crystal  symmetry  theory  total magnetic moment per atom [Bohr magnetons per atom]
Pb2TeI2  R-3m  HSE06+D3  0.00
hexagonal LiPtSb  P63mc, no. 186  r2SCAN  0.00
cubic ScFe2P  Fm-3m, no. 225  r2SCAN+rVV10  0.00
orthorhombic Rb2Li3GaO4  Ibam, no. 72  r2SCAN  0.00
orthorhombic Ba2HfTiO6  Amm2, no. 38  r2SCAN  0.00
LiSnN  P63mc  r2SCAN  0.00
orthorhombic CaHSI  Ima2, no. 46  r2SCAN+rVV10  0.00
tetragonal K3CdGa8  I-4m2, no. 119  r2SCAN  0.00
rhombohedral boron trihydroxide  R-3, no. 148  r2SCAN+rVV10  0.00
monoclinic Li2CeBr4Cl2  C2/m, no. 12  r2SCAN  0.00
orthorhombic yttrium metaborate  Pca21, no. 29  r2SCAN+rVV10  0.00
rhombohedral thallium bismuth disulfide  R3m, no. 160  r2SCAN+rVV10  0.00
tetragonal NaLi2BN2  I4/mmm, no. 139  PBEsol  0.00
orthorhombic Ba4Pt3Si  Amm2, no. 38  r2SCAN  0.00
Li2CeI2Cl4  C2/m  r2SCAN+rVV10  0.00
trigonal barium diazenide  P3121, no. 152  r2SCAN  0.00
hexagonal La5Pb3C  P63/mcm, no. 193  PBEsol  0.00
tetragonal Li2Th3As2O4  I4/mmm, no. 139  r2SCAN  0.00
Cs2CeS3  Cmc21  r2SCAN+rVV10  0.00
La2SiBr2  C2/m  r2SCAN+rVV10  0.00
rhombohedral magnesium indium selenide  R-3m, no. 166  HSE06+D3  0.00
Ac2BeO4  P21/c  r2SCAN  0.00
hexagonal CaMgPd  P-62m, no. 189  r2SCAN  0.00
ZnSnN2  Pmc21  r2SCAN+rVV10  0.00